DFT results

compound  space group  case  functional  remark  substitution energy [eV]
Sr4N2HBr  R-3m, #166  S_N defect, 1 in 8  r²SCAN+D4  doubtful: it includes the strain energy of another functional's geometry  -1.4